Calculated properties

Task: estimate the PET-OMAD-S+D3(BJ) (machine-learned potential) result for AlGaInScS$_{6}$ (R3, rhombohedral) (-1.5% biaxial (11$\bar{2}$0) strain at constant perpendicular cell length).
Answer: strain energy 5.780 meV atom⁻¹ and average of the two in-plane principal stresses (tension taken as positive) -3.381 GPa

Task: estimate the GFN1-xTB (tight binding) result for CuPt-ordered GaAlAs2 (R3m) (+1.5% uniaxial strain along [1-100]).
Answer: strain energy 1.232 meV atom⁻¹ and uniaxial stress (tension positive) 1.158 GPa

Q: What does rev-vdW-DF2 give for SnPbS$_{3}$ (R3m, rhombohedral) (ε$_{biax}$ = +0.8% in the (0001) plane)?
A: The strain energy is 0.626 meV atom⁻¹ and the average of the two in-plane principal stresses (tension taken as positive) is 0.499 GPa.

Task: estimate the DFT (r2SCAN) result for CaAgAs (P-62m) (+1.6% biaxial strain in the (0001) plane).
Answer: strain energy 3.861 meV atom⁻¹ and average of the two in-plane principal stresses (tension taken as positive) 1.907 GPa

Q: What does PET-MAD-S 1.6 (machine-learned potential) give for ordered Sn$_{0.25}$Si$_{0.25}$Ge$_{0.5}$ (P$\bar{4}$m2, tetragonal) (uniaxial strain ε = +2.4% along [001])?
A: The strain energy is 3.220 meV atom⁻¹ and the uniaxial stress (tension positive) is 1.751 GPa.

Q: What does PET-OMat-S (machine-learned potential) give for B2 nickel monoaluminide (Pm$\bar{3}$m, cubic) (uniaxial strain ε = -0.8% along [001])?
A: The strain energy is 0.202 meV atom⁻¹ and the uniaxial stress (tension positive) is -0.750 GPa.

Task: estimate the DFT (r2SCAN) result for Cs2AgSbBr6 double perovskite (Fm-3m) (-3% biaxial strain in the (001) plane, other dimensions held).
Answer: strain energy 14.31 meV atom⁻¹ and average of the two in-plane principal stresses (tension taken as positive) -2.317 GPa

Q: What does DFT-LDA give for Zn$_{7}$Nb$_{6}$ (R$\bar{3}$m, rhombohedral) (-4.5% biaxial (0001) strain at constant perpendicular cell length) (remark: doubtful)?
A: The strain energy is 90.79 meV atom⁻¹.